## monoclinic HfO₂, Niᵢ, net magnetization 0 μB (q = +2), 1 μB (q = +1)
HSE06 results
remark: a lower electronic state was found; such energies were too low in their lab check
classical (Franck-Condon) emission energy for radiative electron capture at charge +2: 1.66 eV
E_abs for electron photoemission to the conduction band from q = +1 (vertical): 4.36 eV

## monoclinic ZrO₂ (P2₁/c, #14), Tc_Zr, net magnetization 1 μB (q = -2), 2 μB (q = -3)
r²SCAN results
remark: the spin is unsure; a lower electronic state was found; one charge is never the lowest (negative U); one charge would lose its carrier to a band; the host also self-traps holes; such energies were too low in their lab check
vertical PL energy, valence band hole captured by the defect at q = -3: 2.60 eV

## Si, N_Si-Pt_Si pair, net magnetization 0 μB (q = +1), 1 μB (q = 0)
r²SCAN results
remark: one charge is never the lowest (negative U); such energies were too low in their lab check
classical (Franck-Condon) emission energy for radiative electron capture at charge +1: 0.35 eV
E_abs for electron photoemission to the conduction band from q = 0 (vertical): 0.53 eV
vertical PL energy, valence band hole captured by the defect at q = 0: 0.25 eV
vertical optical ionization energy, hole to the valence band, initial charge state +1: 0.42 eV

## beta-Ga₂O₃, P_O, 3-fold Ga-coordinated O site, mean distance 1.91 Å, total magnetic moment 1 μB for q = 0 and 0 μB for q = -1
HSE06 results
remark: one charge is never the lowest (negative U); the host also self-traps holes; such energies were too low in their lab check
vertical PL energy, valence band hole captured by the defect at q = -1: 1.68 eV
vertical optical ionization energy, hole to the valence band, initial charge state 0: 3.89 eV

## GaN, Be_Ga-Ca_Ga pair, net magnetization 1 μB (q = +1), 0 μB (q = 0)
r²SCAN results
remark: one charge would lose its carrier to a band; such energies were too low in their lab check
classical (Franck-Condon) emission energy for radiative electron capture at charge +1: 1.50 eV
vertical optical ionization energy, hole to the valence band, initial charge state +1: 0.87 eV